| compound | symmetry | method | reflectance (450 nm) [%] | reflectance (550 nm) [%] | reflectance (633 nm) [%] | reflectance (650 nm) [%] |
|---|---|---|---|---|---|---|
| Ti$_4$CuAu$_3$ | P4mm, no. 99 | r2SCAN | 45 | 60 | 58 | 57 |
| Sc$_3$AsTe$_2$ | C2/c, no. 15 | r2SCAN | 31 | 28 | 24 | 23 |
| Y$_4$CuAg | P4/mmm, no. 123 | r2SCAN | 46 | 50 | 52 | 55 |
| Pd$_3$PtAl$_3$Si | R3, no. 146 | r2SCAN | 49 | 50 | 50 | 51 |
| ZrCoSi$_2$ | Immm, no. 71 | r2SCAN | 47 | 48 | 47 | 46 |
| Sr3Mg2Zn4 | C2/m | r2SCAN | 62 | 72 | 69 | 69 |
| TiNbVIr | F-43m, no. 216 | r2SCAN | 66 | 64 | 61 | 61 |
| TiNb2Zn | P4/mmm | r2SCAN | 56 | 57 | 58 | 59 |